LiBTeO5 [Cc, No. 9], (010) face; DFT (r2SCAN) (remark: perhaps lowered by a distortion); γ_surf 1.04 J/m^2
MgIrSn2 [Cmcm, No. 63], (010) face, slab: large; RPBE; RPBE-calculated adsorption energy E_ads for CH3 0.74 eV
ZrZn3Al4 [P4/mmm, No. 123], (001) face, a different cut; DFT (r2SCAN); γ_surf 1.17 J/m^2
MnIrGa2 [I4/mmm, No. 139], (112) face, slab: large; RPBE; E_ads(O) from RPBE 0.02 eV
MgZnBeTe3 [Cc, No. 9], (33-1) face; r2SCAN+rVV10; γ_surf 0.47 J/m^2
BaMgSe2 [Pnma, No. 62]; DFT (r2SCAN); B_0 38 GPa
LaMgAgAs2 [P3m1, No. 156]; r2SCAN+rVV10; volume per atom 23.6 Å³ per atom
Y8AgIn7O24 [P-1]; r2SCANh; calculated energy gap including spin-orbit interaction 1.57 eV; crystal density 6.44 g/cm^3; ΔE vs. competing phases 88 meV per atom